crystal	space group	theory	reflectance (450 nm) [%]	reflectance (550 nm) [%]	reflectance (633 nm) [%]	reflectance (650 nm) [%]
Zr6PdN	P-1, #2	r²SCAN	53	55	55	55